{"compound": "bare NiSi(010), in the setting Pnma, whose b is the shortest axis", "system": "surface Ni atom (bonded to 4 Si, and to Cl of the adsorbate; 0.2 Å above the adsorbate-free surface's top heavy atom; one of 2 alike) beside intact adsorbed GeCl4, coverage 0.89 per nm²", "method": "r2SCAN ΔSCF on r2SCAN+rVV10 geometries", "remark": "its lab check passed, but had no case like this; the thin slab distorts; the surface is metastable, as it has a lower form; partly dissociated, with a bond stretched by over 18%; at best metastable, as a reacted form is lower", "Ni 2p3/2 core-level shift with respect to the substrate line [eV]": -0.86, "Ni 2p3/2 initial-state shift vs. the substrate line [eV]": -0.79, "relaxation contribution to the Ni 2p3/2 chemical shift with respect to the substrate peak [eV]": -0.07}
{"compound": "clean Ni(111)", "system": "surface Ni atom (bonded to 9 Ni, and to O and C of the adsorbate; 0.1 Å above the adsorbate-free surface's top heavy atom) beside the adsorbed product of the step CoCp(CO)2 → Co(C5H5)(CO)* + CO*, surface coverage 1.20 nm⁻²", "method": "RPBE ΔSCF on r2SCAN+rVV10 geometries", "remark": "its lab check passed, but had no case like this; the product may have lower forms; about the mean of a spin-split line", "Ni 2p3/2 core-level shift with respect to the substrate line [eV]": -0.11}